First-principles data

At the r²SCAN level, V<sub>3</sub>WO<sub>8</sub> (Cmmm, no. 65) shows a magnetic moment of 0.4 μB per atom.

At the PBEsol level, CuPt-ordered InAlP2 (R3m) shows a mean atomic volume of 23 A^3/atom.

At the PBEsol level, Mg<sub>2</sub>Dy (P6<sub>3</sub>/mmc, no. 194) shows a mean atomic volume of 25 A^3/atom.

At the PBE level, VWO<sub>5</sub> (Amm2, no. 38) shows a magnetic moment of 0.1 μB per atom.

At the PBEsol level, Fe2CuNi (R-3m) shows a mass per unit volume of 8.813 g cm⁻³, an average distance from each atom to its closest neighbor of 2.478 Å, a lattice parameter a of 2.480 Å, a c lattice constant of 24.82 Å and a mean Cu-site bond distance (CN = 12) of 2.517 Å.

At the PBEsol level, TaNbC<sub>2</sub> (P-6, no. 174) (biaxial ε<sub>∥</sub> = -0.8%, (0001) plane) shows a mean atomic volume of 12 A^3/atom.

According to r²SCAN, B6N5Sb (R32) has a calculated E<sub>g</sub> of 1.1 eV.

According to PBEsol, a 2D form of Sb<sub>2</sub>Te<sub>2</sub>S has an ionization energy of 5.1 eV.

According to PBE, Sr2RuSnO6 (P4/mcc) has a mean atomic volume of 13 A^3/atom.

At the MACE-MPA-0 (machine-learned potential) level, HfWO<sub>5</sub> (C2, no. 5) shows a bulk modulus K of 121 GPa.

At the PBEsol level, LuH<sub>3</sub>O<sub>3</sub> (P6<sub>3</sub>, no. 173) (remark: without LO-TO splitting) shows a highest optical phonon frequency at Γ of 3605 cm-1.

According to MACE-MPA-0 (machine-learned potential), HfZr<sub>3</sub>Se<sub>8</sub> (P-43m, no. 215) has a formation energy per atom of -1.1 eV atom⁻¹.

According to PBEsol, AgCu<sub>2</sub>Al (F-43m, no. 216) has a density of states within about 0.2 eV of the Fermi energy of 0.264 states/eV per atom, an average band velocity magnitude at E<sub>F</sub> of 12.41 10⁵ m/s, an elastic constant C<sub>11</sub> of 137.6 GPa, an elastic constant C<sub>12</sub> of 137.9 GPa and an elastic constant C<sub>44</sub> of 81.32 GPa.

According to PBEsol, Si<sub>5</sub>CGe<sub>4</sub> (Imm2, no. 44) (biaxial ε<sub>∥</sub> = +1.5%, (001) plane) has a mean atomic volume of 19 A^3/atom.

At the PBEsol level, TiNbMo<sub>2</sub> (Fm-3m, no. 225) shows a mean atomic volume of 16 A^3/atom.

At the MACE-MPA-0 (machine-learned potential) level, AgTe<sub>3</sub> (Im-3m, no. 229) shows a formation energy per atom of -0.1 eV atom⁻¹.